At the DFT (r2SCAN) level, Co3 Fe1 (space group P4/mmm, #123) shows a σ_abs/V for a small spherical nanoparticle in water at λ = 400–700 nm of 14 μm²/μm³ and a σ_abs/V for a small spherical nanoparticle in water at λ = 700–1350 nm of 4.4 μm²/μm³.